Computed values

| Formula | Symmetry | System | Theory | Remark | Result |
|---|---|---|---|---|---|
| amorphous gallium-zinc oxide (5:1 Ga:Zn) | - | O atom (bonded to 3 Ga and 1 Zn; to 2 Ga and 2 Zn without the defect; 3.26 Å from the defect) at interstitial H (charge -1; as a hydroxyl; nearest metals Ga at 2.3 Å, Ga at 2.4 Å, Ga at 2.4 Å, Zn at 2.7 Å and Ga at 3.1 Å) | r2SCAN | not checked against measurements; a learned potential made the glass; metals trap two of the electrons; includes a lasting rearrangement of the glass; without the cell's charged background, about 0.2 eV higher per unit of positive charge; with the core hole its sign may differ | O 1s BE shift (initial state only) vs. mean O BE of the defect-free film 0.08 eV; ΔEB(O 1s, initial state) with respect to the same site in the defect-free cell 0.54 eV |
| a-InGaZnO (In:Ga:Zn = 1:4:1) | - | O atom (bonded to 1 In, 1 Ga and 2 Zn; 3.60 Å from the defect) at an O vacancy with one H 3.1 Å away (charge -1; as H on metal; the missing O was bonded to 3 Ga; the metals nearest to the vacant site are Ga at 1.6 Å, Ga at 2.3 Å, Ga at 2.6 Å, Ga at 3.0 Å and Zn at 3.2 Å) | LAK on r2SCAN geometries | such values missed their lab check; a learned potential made the glass; it may ionize in a larger cell; metals trap two of the electrons, and in HSE06 such forms are almost never as stable as charge +1; includes a lasting rearrangement of the glass | ¹⁷O quadrupole coupling constant (C_Q) 2.61 MHz |
| 0.5 ML O(3-fold hollow)/W(110)-(2×1) | - | surface W atom (bonded to O and 10 W, and to Cl of the adsorbate; 1.2 Å below the adsorbate-free surface's top heavy atom; one of 2 alike) beside reacted SiMe3Cl (split into C3H9Si (on O) and Cl (on W)), surface coverage 0.88 nm⁻² | r2SCAN+rVV10 | other products may be lower | interatomic distance between bonded W and O atoms 2.08 Å; shortest W-W bond distance 2.63 Å; maximum bond distance r_max(W–W) 3.24 Å; length of the W-Cl bond to the adsorbed species 2.71 Å |
| β-Si3N4 | P63/m | vacancy of N next to interstitial H, on the N site with 3 Si neighbours at a mean 1.73 Å, net spin 0 μB at charge +2 and 1 μB at charge +1 | HSE06 + one-dimensional multiphonon theory | one charge is never the lowest (negative U); other routes probably dominate; depends on where the coupling is taken; such values missed their lab check badly, and real capture can be far faster | hole capture cross-section σp at 300 K via direct multiphonon emission, defect charge q = +1 before capture 2.8e-21 cm²; hole capture cross-section σp at 150 K via direct multiphonon emission, defect charge q = +1 before capture 1.3e-22 cm²; hole capture cross-section σp at 450 K via direct multiphonon emission, defect charge q = +1 before capture 1.4e-20 cm²; direct multiphonon rate coefficient for hole capture at T = 300 K into the defect with initial charge q = +1 3.3e-14 cm³/s; thermal activation energy of σp near 300 K, hole capture by the defect in charge state +1 0.11 eV |